Computed values

tetragonal MgGa2Ge (space group P4/mmm) was studied in PET-OMAD-S (machine-learned potential), where its isotropic shear modulus μ (Hill approximation) equals 11.76 GPa, its modulus of elasticity (Hill average) equals 33.10 GPa, its elastic stiffness constant C11 equals 78.55 GPa, its elastic stiffness constant C12 equals 46.62 GPa, its elastic stiffness constant C13 equals 51.99 GPa and its elastic stiffness constant C33 equals 74.47 GPa.
monoclinic Sn7Ge (space group Cm) was studied in PET-MAD-S 1.6 (machine-learned potential), where its isotropic shear modulus μ (Hill approximation) equals 22.19 GPa, its modulus of elasticity (Hill average) equals 56.65 GPa, its ω_max(Γ) of the simulation cell equals 210.6 cm⁻¹, its enthalpy of mixing ΔH_mix with respect to pure P63/mmc germanium and P63/mmc tin equals 21.94 meV per atom, its isotropic Poisson ratio (VRH) equals 0.277 and its empirical Vickers hardness estimate equals 3.350 GPa.
Within GGA-PBEsol, trigonal CsBaGaCl6 (space group P312) is found to have an isotropic shear modulus μ (Hill approximation) of 4.08 GPa, a modulus of elasticity (Hill average) of 11.06 GPa, an elastic stiffness constant C11 of 25.20 GPa, an elastic stiffness constant C12 of 18.20 GPa and an elastic stiffness constant C13 of 8.59 GPa.
cubic PdCu7 (space group Fm-3m) was studied in PET-OMat-S (machine-learned potential), where its isotropic shear modulus μ (Hill approximation) equals 49.70 GPa, its modulus of elasticity (Hill average) equals 133.4 GPa, its elastic stiffness constant C11 equals 177.9 GPa, its elastic stiffness constant C12 equals 123.1 GPa, its elastic stiffness constant C44 equals 74.00 GPa and its isotropic Poisson ratio (VRH) equals 0.343.
Within r²SCAN, ullmannite-type IrSbSe (space group P213) is found to have an isotropic shear modulus μ (Hill approximation) of 90.39 GPa, a modulus of elasticity (Hill average) of 224.1 GPa, an elastic stiffness constant C11 of 293.8 GPa, an elastic stiffness constant C12 of 67.99 GPa and an elastic stiffness constant C44 of 77.87 GPa.
tetragonal CaRu2GeAs (space group I4mm) was studied in PET-OMat-S (machine-learned potential), where its isotropic shear modulus μ (Hill approximation) equals 57.21 GPa, its modulus of elasticity (Hill average) equals 144.8 GPa, its elastic stiffness constant C11 equals 211.0 GPa, its elastic stiffness constant C12 equals 73.37 GPa, its elastic stiffness constant C13 equals 59.87 GPa and its elastic stiffness constant C33 equals 139.1 GPa.
Within SevenNet-l3i5 (machine-learned potential), Ca3MgRh4N4 (space group I4/mmm) is found to have an isotropic shear modulus μ (Hill approximation) of 40.39 GPa, a modulus of elasticity (Hill average) of 106.1 GPa, an ω_max(Γ) of the simulation cell of 577.1 cm⁻¹, a mixing enthalpy with respect to P4/mmm CaRhN and P4/mmm MgRhN of 43.12 meV per atom and an isotropic Poisson ratio (VRH) of 0.314.
trigonal Rh3MgIn2 (space group P-3m1) was studied in PET-OMAD-S (machine-learned potential), where its isotropic shear modulus μ (Hill approximation) equals 73.96 GPa, its modulus of elasticity (Hill average) equals 190.9 GPa, its ω_max(Γ) of the simulation cell equals 277.9 cm⁻¹, its mixing enthalpy with respect to Pm-3m RhIn and Pm-3m RhMg equals -99.59 meV per atom, its isotropic Poisson ratio (VRH) equals 0.290 and its polycrystalline longitudinal sound velocity equals 5.024 km s⁻¹.
cubic NbNiCd (space group F-43m) was studied in MACE-MPA-0 (machine-learned potential), where its isotropic shear modulus μ (Hill approximation) equals 39.85 GPa, its modulus of elasticity (Hill average) equals 109.0 GPa, its elastic stiffness constant C11 equals 217.5 GPa, its elastic stiffness constant C12 equals 98.40 GPa, its elastic stiffness constant C44 equals 30.30 GPa and its isotropic Poisson ratio (VRH) equals 0.368.
monoclinic Cs2KPdCl5F (space group Cm) was studied in SevenNet-l3i5 (machine-learned potential), where its isotropic shear modulus μ (Hill approximation) equals 6.60 GPa, its modulus of elasticity (Hill average) equals 17.50 GPa, its isotropic Poisson ratio (VRH) equals 0.326, its polycrystalline longitudinal sound velocity equals 2.772 km s⁻¹, its transverse wave speed cT in a polycrystalline solid equals 1.408 km s⁻¹ and its elastic-constant Debye temperature TD equals 150.7 K.
tetragonal MoPt6Zn (space group P4/mmm) was studied in MACE-MPA-0 (machine-learned potential), where its isotropic shear modulus μ (Hill approximation) equals 92.29 GPa, its modulus of elasticity (Hill average) equals 245.6 GPa, its elastic stiffness constant C11 equals 348.9 GPa, its elastic stiffness constant C12 equals 196.2 GPa, its elastic stiffness constant C13 equals 193.1 GPa and its elastic stiffness constant C33 equals 315.6 GPa.
cubic Li9NTe3 (space group Pm-3m) was studied in PET-OMat-S (machine-learned potential), where its isotropic shear modulus μ (Hill approximation) equals 22.62 GPa, its modulus of elasticity (Hill average) equals 54.88 GPa, its elastic stiffness constant C11 equals 55.52 GPa, its elastic stiffness constant C12 equals 20.11 GPa, its elastic stiffness constant C44 equals 26.64 GPa and its isotropic Poisson ratio (VRH) equals 0.213.
monoclinic Nb9FeRu2 (space group C2/m) was studied in PET-OMat-S (machine-learned potential), where its isotropic shear modulus μ (Hill approximation) equals 60.37 GPa, its modulus of elasticity (Hill average) equals 164.0 GPa, its ω_max(Γ) of the simulation cell equals 255.6 cm⁻¹, its mixing enthalpy with respect to P4/mmm Nb3Ru and P4/mmm Nb3Fe equals 0.559 meV per atom, its isotropic Poisson ratio (VRH) equals 0.358 and its polycrystalline longitudinal sound velocity equals 5.514 km s⁻¹.
triclinic Na2PtIBr5 (space group P1) was studied in PET-MAD-S 1.6+D3(BJ) (machine-learned potential), where its isotropic shear modulus μ (Hill approximation) equals 8.76 GPa, its modulus of elasticity (Hill average) equals 22.68 GPa, its ω_max(Γ) of the simulation cell equals 220.3 cm⁻¹, its mixing enthalpy with respect to R-3 Na2PtI6 and R-3 Na2PtBr6 equals 4.964 meV per atom and its isotropic Poisson ratio (VRH) equals 0.295.
Mg2GeSiAs4 (space group I-4) was studied in SevenNet-l3i5 (machine-learned potential), where its isotropic shear modulus μ (Hill approximation) equals 18.96 GPa, its modulus of elasticity (Hill average) equals 51.25 GPa, its elastic stiffness constant C11 equals 82.05 GPa, its elastic stiffness constant C12 equals 51.76 GPa, its elastic stiffness constant C13 equals 48.35 GPa and its elastic stiffness constant C33 equals 63.59 GPa.
monoclinic Ag2ZnSiS2TeSe (space group Cm) was studied in MACE-MPA-0 (machine-learned potential), where its isotropic shear modulus μ (Hill approximation) equals 14.63 GPa, its modulus of elasticity (Hill average) equals 39.66 GPa, its ω_max(Γ) of the simulation cell equals 417.0 cm⁻¹, its mixing enthalpy with respect to Fmm2 Ag2ZnSiS2Te2 and Fmm2 Ag2ZnSiS2Se2 equals -0.174 meV per atom, its isotropic Poisson ratio (VRH) equals 0.355 and its polycrystalline longitudinal sound velocity equals 3.638 km s⁻¹.
Within MACE-MPA-0 (machine-learned potential), orthorhombic CaMgHf2O6 (space group Imm2) is found to have an isotropic shear modulus μ (Hill approximation) of 83.97 GPa, a modulus of elasticity (Hill average) of 216.2 GPa, an isotropic Poisson ratio (VRH) of 0.287, a polycrystalline longitudinal sound velocity of 6.393 km s⁻¹, a transverse wave speed cT in a polycrystalline solid of 3.493 km s⁻¹ and an elastic-constant Debye temperature TD of 499.9 K.
orthorhombic HfRuSi (space group Pnma) was studied in PET-OMAD-S (machine-learned potential), where its isotropic shear modulus μ (Hill approximation) equals 88.06 GPa, its modulus of elasticity (Hill average) equals 228.3 GPa, its isotropic Poisson ratio (VRH) equals 0.296, its polycrystalline longitudinal sound velocity equals 5.255 km s⁻¹, its transverse wave speed cT in a polycrystalline solid equals 2.828 km s⁻¹ and its elastic-constant Debye temperature TD equals 377.3 K.
Within PET-MAD-S 1.6 (machine-learned potential), tetragonal Sc4Ga2N (space group I4/mmm) is found to have an isotropic shear modulus μ (Hill approximation) of 50.36 GPa, a modulus of elasticity (Hill average) of 125.4 GPa, an elastic stiffness constant C11 of 175.1 GPa, an elastic stiffness constant C12 of 52.10 GPa, an elastic stiffness constant C13 of 40.06 GPa and an elastic stiffness constant C33 of 132.8 GPa.
Within SevenNet-l3i5 (machine-learned potential), orthorhombic LiTlCl2 (space group Cmcm) is found to have an isotropic shear modulus μ (Hill approximation) of 6.51 GPa, a modulus of elasticity (Hill average) of 17.79 GPa, an isotropic Poisson ratio (VRH) of 0.366, a polycrystalline longitudinal sound velocity of 2.659 km s⁻¹, a transverse wave speed cT in a polycrystalline solid of 1.221 km s⁻¹ and an elastic-constant Debye temperature TD of 136.8 K.
orthorhombic NiCo3 (space group Pmmm) was studied in MACE-MPA-0 (machine-learned potential), where its isotropic shear modulus μ (Hill approximation) equals 113.6 GPa, its modulus of elasticity (Hill average) equals 289.8 GPa, its isotropic Poisson ratio (VRH) equals 0.276, its polycrystalline longitudinal sound velocity equals 6.405 km s⁻¹, its transverse wave speed cT in a polycrystalline solid equals 3.564 km s⁻¹ and its elastic-constant Debye temperature TD equals 532.4 K.
wurtzite BeS (space group P63mc) was studied in PET-OMAD-S (machine-learned potential), where its isotropic shear modulus μ (Hill approximation) equals 63.68 GPa, its modulus of elasticity (Hill average) equals 155.2 GPa, its ω_max(Γ) of the simulation cell equals 638.7 cm⁻¹, its isotropic Poisson ratio (VRH) equals 0.219, its polycrystalline longitudinal sound velocity equals 8.582 km s⁻¹ and its transverse wave speed cT in a polycrystalline solid equals 5.149 km s⁻¹.
InAl3P3Sb (space group P3m1) was studied in LDA, where its isotropic shear modulus μ (Hill approximation) equals 38.28 GPa, its modulus of elasticity (Hill average) equals 97.82 GPa, its elastic stiffness constant C11 equals 128.9 GPa, its elastic stiffness constant C12 equals 49.35 GPa and its elastic stiffness constant C13 equals 37.66 GPa.
rhombohedral Ga2Al3P2Sb3 (space group R3m) was studied in PET-MAD-S 1.6 (machine-learned potential), where its isotropic shear modulus μ (Hill approximation) equals 33.89 GPa, its modulus of elasticity (Hill average) equals 85.69 GPa, its elastic stiffness constant C11 equals 108.9 GPa, its elastic stiffness constant C12 equals 37.33 GPa, its elastic stiffness constant C13 equals 31.63 GPa and its elastic stiffness constant C33 equals 127.2 GPa.